Calculated properties

Task: estimate the r2SCAN meta-GGA result for SrCa3Ti4O12 (Amm2).
Answer: volume 11.4 Å^3/atom

Task: estimate the DFT (PBEsol) result for tetragonal Au2CuTe4Zr (I-42m) (remark: without LO-TO splitting).
Answer: highest Γ-point phonon frequency 213 cm⁻¹

Task: estimate the r2SCAN meta-GGA result for rhombohedral Nb6Re7 (R-3m).
Answer: electronic density of states near the Fermi level (within about 0.4 eV) 0.894 states/eV per atom

Task: estimate the r²SCAN+rVV10+SOC result for Zr3Nb3Ir2 (Pmm2).
Answer: electronic density of states near the Fermi level (within about 0.2 eV) 0.797 states/eV per atom

Q: What does DFT (PBEsol) give for trigonal Co9FePd2 (P3m1) (on the lattice of FeCo9Ni2)?
A: The elastic constant C13 is 185.7 GPa, the elastic constant C33 is 543.6 GPa, the elastic constant C44 is 98.55 GPa, the maximum local spin moment is 2.332 Bohr magnetons, the Poisson's ratio (Voigt–Reuss–Hill average) is 0.324 and the longitudinal wave speed c_L in a polycrystal is 6.822 km/s.

Q: What does DFT (PBEsol) give for Al4BAs5 (I-4m2)?
A: The electron effective mass m* is 0.36 m₀.

Q: What does BEEF-vdW give for monoclinic IrTi4Zr (C2/m) (+0.75% biaxial strain in the (001) plane)?
A: The volume is 17.5 Å^3/atom.

Task: estimate the r2SCAN meta-GGA result for tetragonal AgHfMgZr (P4mm).
Answer: 589 nm reflectivity 61.23 %, index of refraction n for 589 nm light 3.015, extinction coefficient k at 589 nm 3.872, index of refraction n for 193 nm light 1.417 and extinction coefficient k at 193 nm 1.812

Q: What does r2SCAN meta-GGA give for rhombohedral Hf3O8Zr (R-3m) (at 10 GPa)?
A: The m_h* (harmonic average over directions) is 0.707 m₀.

Q: What does PET-OMat-S+D3(BJ) (machine-learned potential) give for Al5InSb2As4 (P3m1)?
A: The Voigt–Reuss–Hill shear modulus is 30.91 GPa, the Young's modulus (Voigt–Reuss–Hill average) is 79.38 GPa, the elastic constant C11 is 107.1 GPa, the elastic constant C12 is 39.03 GPa, the elastic constant C13 is 34.70 GPa and the elastic constant C33 is 120.3 GPa.

Q: What does evGW0@r²SCAN give for C3H5AuClN (P21/m) (at 0.5 GPa)?
A: The calculated band gap is 5.87 eV.

Q: What does PBEsol+SOC give for Ti4CrN4 (I4/m)?
A: The electronic density of states near the Fermi level (within about 0.2 eV) is 0.415 states/eV per atom, the maximum local spin moment is 0.960 Bohr magnetons and the maximum absolute local orbital moment is 0.005 Bohr magnetons.

Task: estimate the TPSS result for trigonal Mo3S4Te2 (P-3m1) (remark: doubtful: it includes the strain energy of another functional's geometry).
Answer: ΔH_f -0.41 eV/atom

Task: estimate the r2SCAN meta-GGA result for Zr3AlN (Cmcm) (+3% uniaxial strain along [001], other dimensions held).
Answer: electronic density of states near the Fermi level (within about 0.2 eV) 0.505 states/eV per atom, E(ε) − E(0) 12.07 meV atom⁻¹ and uniaxial tensile stress (negative in compression) 7.058 GPa

Task: estimate the MACE-MPA-0 (machine-learned potential) result for rhombohedral S2Se2Sn5Te (R3m).
Answer: volume 27.6 Å^3/atom

Task: estimate the DFT-LDA result for SrCaAu2Pb2 (P-3m1) (on the lattice of SrCaAu2Sn2).
Answer: calculated band gap 0.00 eV

Q: What does MACE-MPA-0 (machine-learned potential) give for orthorhombic K7NaO4 (Imm2)?
A: The ΔH_f is -1.10 eV/atom.

Q: What does DFT-LDA give for 1T-Sc2CCl2 (P-3m1)?
A: The electron effective mass m* is 0.51 m₀.

Task: estimate the PBEsol+DMFT result for rhombohedral F6MoSb (R-3).
Answer: maximum long-time d-shell magnetic moment in the paramagnetic phase 2.876 Bohr magnetons and highest instantaneous on-site magnetic moment of the d electrons 2.969 Bohr magnetons

Task: estimate the r2SCAN meta-GGA result for tetragonal Al5Cu4Fe (P4/mmm).
Answer: volume 12.6 Å^3/atom

Q: What does HSE06 hybrid DFT give for orthorhombic Cu3In (Pmmn)?
A: The ΔH_f is -0.05 eV/atom.

Q: What does mBEEF give for tetragonal CuNiZr4 (I422)?
A: The volume is 18.3 Å^3/atom.

Task: estimate the HSE06 hybrid DFT result for tetragonal BeO2Zn (I-42d).
Answer: ΔH_f -2.18 eV/atom

Task: estimate the SOGGA result for triclinic C20H16Br4FeS8Se8 (P-1).
Answer: net spin moment 0.08 μB/atom